amorphous SiO2 with 4.1 OH per nm², reaction O-H* + CoCp2 → O-Co(C5H5)* + CpH (CoCp2 = bis(cyclopentadienyl)cobalt) at a full inhibitor layer of bis(dimethylamino)dimethylsilane (bound by SiMe2(NMe2)2 + H* → SiC4H12N* + C2H7N; 2.1 per nm²), less one molecule per cell,, 1.45 nm² cell, gas at 10 Pa; transition-state theory on rev-vdW-DF2//r2SCAN+rVV10 (remark: not checked against measurements; from a constrained structure, not a true saddle; one patch of a glass that a learned potential made; the reference layer relaxed to a lower form; the slab has a lower form; with estimated vibrations); log10 of the site-normalized net reaction rate in s⁻¹ at 150 °C, with competing channels neglected -9.8; log10 of the site-normalized net reaction rate in s⁻¹ at 250 °C, with competing channels neglected -8.1; log10 of the site-normalized net reaction rate in s⁻¹ at 350 °C, with competing channels neglected -6.9
bare tungsten(110), reaction HBpin → C6H12BO2* + H* (by C-H scission; HBpin = pinacolborane), 1.13 nm² cell, gas at 10 Pa; transition-state theory on rev-vdW-DF2//r2SCAN+rVV10 (remark: this method missed its lab check on sticking probabilities; with estimated vibrations); log10 of the site-normalized net reaction rate in s⁻¹ at 150 °C, with competing channels neglected 4.4; log10 of the site-normalized net reaction rate in s⁻¹ at 250 °C, with competing channels neglected 4.3; log10 of the site-normalized net reaction rate in s⁻¹ at 350 °C, with competing channels neglected 4.3; log10 of the site-normalized net reaction rate in s⁻¹ at 450 °C, with competing channels neglected 4.2
amorphous Si3N4 with 4.3 NH2 and 4.3 NH per nm², carrying the product of Ru(dmbd)(CO)3 → Ru(dmbd)(CO)2* + CO, reaction Ru(dmbd)(CO)2* + H2 → Ru(dmbd)(CO)2(H2) (which leaves the surface), 1.16 nm² cell, gas at 10 Pa; transition-state theory on ωB97M-V//r2SCAN+rVV10 (remark: not checked against measurements; its edge-sharing tetrahedra may be unusually reactive; one patch of a glass that a learned potential made; the slab has a lower form); log10 of the site-normalized net reaction rate in s⁻¹ at 150 °C, with competing channels neglected -7.3; log10 of the site-normalized net reaction rate in s⁻¹ at 250 °C, with competing channels neglected -5.0; log10 of the site-normalized net reaction rate in s⁻¹ at 350 °C, with competing channels neglected -3.4; log10 of the site-normalized net reaction rate in s⁻¹ at 450 °C, with competing channels neglected -2.2
bare ruthenium(0001), reaction [C4H7O]* + Ru(PhEt)(Et-chd) → [C4H7O]Ru(PhEt)* + Et-chd (Ru(PhEt)(Et-chd) = (1-ethyl-1,4-cyclohexadiene)(ethylbenzene)ruthenium) at a full inhibitor layer of butanal (bound by butanal → C4H7O* + ½ H2; 3.8 per nm²), 1.57 nm² cell, gas at 10 Pa; transition-state theory on rev-vdW-DF2//r2SCAN+rVV10 (remark: not checked against measurements; from a constrained structure, not a true saddle; with estimated vibrations); log10 of the site-normalized net reaction rate in s⁻¹ at 150 °C, with competing channels neglected -18.7; log10 of the site-normalized net reaction rate in s⁻¹ at 250 °C, with competing channels neglected -15.2; log10 of the site-normalized net reaction rate in s⁻¹ at 350 °C, with competing channels neglected -12.8
amorphous HfO2 with 6.7×10¹⁴ OH/cm², reaction O-H* + HfCp(NMe2)3 → O-Hf(C5H5)(NMe2)2* + HNMe2 (HfCp(NMe2)3 = (cyclopentadienyl)tris(dimethylamido)hafnium) at a full inhibitor layer of 2,2,6,6-tetramethyl-3,5-heptanedione (enol) (bound by Hthd + OH* → C11H19O2* + H2O; 1.7 per nm²), 1.19 nm² cell, gas at 10 Pa; transition-state theory on HSE06-D3(BJ)//r2SCAN+rVV10 (remark: not checked against measurements; from a constrained structure, not a true saddle; one patch of a glass that a learned potential made; the final products' energy is unknown; with estimated vibrations); log10 of the site-normalized net reaction rate in s⁻¹ at 150 °C, with competing channels neglected -50.9; log10 of the site-normalized net reaction rate in s⁻¹ at 250 °C, with competing channels neglected -42.6; log10 of the site-normalized net reaction rate in s⁻¹ at 350 °C, with competing channels neglected -36.9
0.50 ML O/Mo(110) in the (2×1) phase (3-fold hollow sites), reaction BuSH → SBu* + H* (by S-H scission, with the H going to the surface's O; BuSH = butanethiol), 1.12 nm² cell, gas at 10 Pa; transition-state theory on r2SCAN+rVV10 (remark: this method missed its lab check on sticking probabilities; the product can fall back, so it assumes a further step that takes 1 s); log10 of the site-normalized net reaction rate in s⁻¹ at 150 °C, with competing channels neglected 3.7; log10 of the site-normalized net reaction rate in s⁻¹ at 250 °C, with competing channels neglected 2.5; log10 of the site-normalized net reaction rate in s⁻¹ at 350 °C, with competing channels neglected 0.0; log10 of the site-normalized net reaction rate in s⁻¹ at 450 °C, with competing channels neglected -1.8
amorphous Al2O3 with 7.2×10¹⁴ OH/cm², reaction O-H* + Hf(NO3)4 → O-Hf(NO3)3* + HNO3, 1.11 nm² cell, gas at 10 Pa; transition-state theory on ωB97M-V//r2SCAN+rVV10 (remark: r2SCAN+rVV10 missed its lab check on sticking probabilities; includes a surface proton's move; one patch of a glass that a learned potential made; other bonds change too; the slab has a lower form); log10 of the site-normalized net reaction rate in s⁻¹ at 150 °C, with competing channels neglected -0.9; log10 of the site-normalized net reaction rate in s⁻¹ at 250 °C, with competing channels neglected 2.3; log10 of the site-normalized net reaction rate in s⁻¹ at 350 °C, with competing channels neglected 3.8; log10 of the site-normalized net reaction rate in s⁻¹ at 450 °C, with competing channels neglected 3.9
bare TiN(100), reaction RuO4 → RuO3* + O* at a full inhibitor layer of isopropanol (bound by iPrOH → C3H7O* + ½ H2; 5.0 per nm²), less one molecule per cell,, 1.78 nm² cell, gas at 10 Pa; transition-state theory on rev-vdW-DF2//r2SCAN+rVV10 (remark: not checked against measurements; from a constrained structure, not a true saddle; its electronic state is in doubt; other bonds change too; with estimated vibrations); log10 of the site-normalized net reaction rate in s⁻¹ at 150 °C, with competing channels neglected 4.3; log10 of the site-normalized net reaction rate in s⁻¹ at 250 °C, with competing channels neglected 4.3; log10 of the site-normalized net reaction rate in s⁻¹ at 350 °C, with competing channels neglected 4.2
native copper oxide modeled as Cu2O(100) with 5.6 bridging OH nm⁻², reaction HfCpCl3 → Hf(C5H5)Cl2* + Cl* (with one of the surface's OH pulled off it and onto the Hf, so that the unit has no bond to the surface; HfCpCl3 = trichloro(cyclopentadienyl)hafnium), 1.43 nm² cell, gas at 10 Pa; transition-state theory on optB88-vdW//r2SCAN+rVV10 (remark: r2SCAN+rVV10 missed its lab check on sticking probabilities; a product has no bond to the surface, and might desorb; an approximate top, which may be no true saddle; includes a rearrangement of the surface; the product can fall back, so it assumes a further step that takes 1 s; with estimated vibrations); log10 of the site-normalized net reaction rate in s⁻¹ at 150 °C, with competing channels neglected 1.6; log10 of the site-normalized net reaction rate in s⁻¹ at 250 °C, with competing channels neglected -1.2; log10 of the site-normalized net reaction rate in s⁻¹ at 350 °C, with competing channels neglected -3.2; log10 of the site-normalized net reaction rate in s⁻¹ at 450 °C, with competing channels neglected -4.6
hydroxylated (-111) surface of monoclinic ZrO2, with 4.5 bridging OH groups per nm², reaction [C2H5O]* + MoO2Cl2 → Cl* + [C2H5O]MoO2Cl at a full inhibitor layer of ethanol (bound by EtOH + OH* → C2H5O* + H2O; 4.5 per nm²), 1.33 nm² cell, gas at 10 Pa; transition-state theory on optB88-vdW//r2SCAN+rVV10 (remark: not checked against measurements; no saddle was found; other bonds change too; the products lie above the transition state; with estimated vibrations); log10 of the site-normalized net reaction rate in s⁻¹ at 250 °C, with competing channels neglected 3.2; log10 of the site-normalized net reaction rate in s⁻¹ at 400 °C, with competing channels neglected 4.0; log10 of the site-normalized net reaction rate in s⁻¹ at 550 °C, with competing channels neglected 4.0